Simulation summary

| Formula | System | Method | Nearest surface Rh distance from adsorbate H [Å] |
|---|---|---|---|
| atomic H adsorbed on Si-terminated MnP-type RhSi(011) (axes b < a < c) precovered with 8.8 I per nm² | surface cell area 1.58 nm² | rev-vdW-DF2 | 1.70 |